Computed values

According to DFT-r2SCAN, Nb substituting for Hf at the cation-centred (111) coherent twin boundary in HfN in Fm-3m has a net atomic charge of Nb from Bader analysis, site nearest the fault plane of 1.27 e, a dNN(Nb), site closest to fault plane of 2.311 angstrom, a QTAIM charge of Nb at a site remote from the fault of 1.38 e, a distance between Nb and its closest neighboring atom, far from the fault of 2.314 angstrom and a relaxation volume Ω_rel in the bulk-like region distant from the fault of -1.2 Å³.
According to DFT-r2SCAN, an excess Nb atom in non-crystalline Si3N4 (net charge 0, mean of the cells) (remark: a learned potential made the glass; an electronic state is unsure; the guest binds to a flaw of the glass in some cells) has a Bader charge of Nb at the start of migration of 1.48 e, a net spin moment at the start of migration of 2 μ_B, a NN distance of Nb (initial state, IS, of the migration path) of 2.17 angstrom and a strain energy of the glass in the initial state of migration of 4.71 eV.
According to DFT-r2SCAN, Nb on Hf's site next to interstitial H in monoclinic HfO2 in P21/c (charge 0, atom: Nb with 1 H at 1.70 Å and 7 O at 1.96 to 2.29 Å, part of the defect) has a ground-state Bader charge of Nb of 2.62 e.
At the DFT-r2SCAN level, Nb on Pt's site at the top of the slip by 1/6[11-2] on (111) in Pt in Fm-3m shows a net atomic charge of Nb from Bader analysis, site nearest the fault plane of 1.78 e, a dNN(Nb), site closest to fault plane of 2.735 angstrom, a QTAIM charge of Nb at a site remote from the fault of 1.78 e, a distance between Nb and its closest neighboring atom, far from the fault of 2.749 angstrom and a relaxation volume Ω_rel in the bulk-like region distant from the fault of 1.5 Å³.